DFT results

Compound  Symmetry  Case  Theory  Remark  Result
bare Ir(111)  -  band of the bend of IrH bonded to 9 Ir and Si (one mode per cell) at the reacting site after the step SiH2Cl* → SiH2* + Cl* (earlier: SiH2Cl2 dissociates at its bond to Cl), 1.0 nm² cell  rev-vdW-DF2  not checked against measurements; one H had left the Si atom beforehand, which the equation doesn't show; the product may have lower forms  infrared intensity I_⊥ (per cell, field perpendicular to the surface plane) 0.0 km/mol
AlN  -  C_N–C_N pair, charge -1, spin 1/2, about Cs symmetry, nucleus: Al with 3 N at 1.90 to 1.91 Å and 1 C at 1.96 Å, 4.71 Å from the atom with the most spin  HSE06  -  Voronoi atomic spin population ρ 0.049 electrons; l = 0 projected spin population in the atom's PAW sphere 0.008 electrons; p-orbital spin population in the atom's PAW sphere 0.022 electrons; d contribution to the site's PAW-sphere spin magnetisation 0.008 electrons
non-crystalline Ga2O3  -  reaction Ga-O + HF → Ga-F + H-O of one molecule with one Ga-O bond, at one 1.84 Å bond picked as typical, with the attacked Ga bonded to 5 O, and the leaving O to 3 Ga at angles of 99° and 129° to the bond  rev-vdW-DF2 on r2SCAN+rVV10 geometries  the same calculation in r2SCAN+rVV10 missed its lab check on reaction energies; a learned potential made the glass; other bonds change too; the search is unsure in glasses with a metal; the attacked bond doesn't fully break  energy of the product minus that of the free molecule plus the empty glass -0.35 eV
a free-standing (010) film of 6 cation layers cut from antipolar orthorhombic (Pbca) HfO2  -  indexed on a 10.0 × 5.2 × 5.0 Å cell, with 2 H2O taken up on each face per 50 Å² cell  LDA on r2SCAN+rVV10 geometries  the same calculation in r2SCAN+rVV10 missed its lab check; the bare film is only metastable  integral adsorption energy per H2O, starting from the uncovered film (negative for exothermic uptake) -2.621 eV
monoclinic ZrO2  P21/c  Ni on Zr's site, charge +1, spin 1/2, about C1 symmetry, nucleus: Ni with 6 O at 1.84 to 2.05 Å, part of the defect, 1.93 Å from the atom with the most spin  HSE06  not checked against measurements; a lower, rearranged state exists  C_Q(⁶¹Ni) -13.9 MHz; η 0.87
cuprite Cu2O  -  V_O–H_i pair, charge +1, atom: Cu with 1 H at 1.62 Å and 1 O at 1.90 Å, 1.6 Å from the defect  r2SCAN  the H fills the vacancy  ground-state Bader charge of Cu 0.42 e; change in Cu Bader charge relative to the perfect crystal -0.13 e
amorphous gallium-zinc oxide (5:1 Ga:Zn)  -  Ga atom (bonded to 4 O; 2.66 Å from the defect) (the lower in shift of 2 such) at an O vacancy with two H 2.7 and 4.2 Å away (charge +2; as one H on metal and a hydroxyl; the missing O was bonded to 3 Ga; the metals nearest to the vacant site are Ga at 2.0 Å, Ga at 2.1 Å, Ga at 2.4 Å, Ga at 2.8 Å and Ga at 3.4 Å)  r2SCAN  not checked against measurements; a learned potential made the glass; without the cell's charged background, about 0.2 eV higher per unit of positive charge; with the core hole its sign may differ  initial-state Ga 1s binding energy relative to the average for gallium in the defect-free film 0.15 eV; initial-state Ga 1s core-level binding energy shift relative to the same atom in the defect-free structure 0.29 eV
hexagonal La2O3  -  Zr_La–V_O pair, charge +2, spin 1/2, on the O site with 4 La at a mean 2.39 Å, about C3v symmetry, nucleus: La with 7 O at 2.37 to 2.72 Å, 3.92 Å from the atom with the most spin, mean of 3 alike  PBEsol on HSE06 geometries  -  Voronoi atomic spin population ρ 0.003 electrons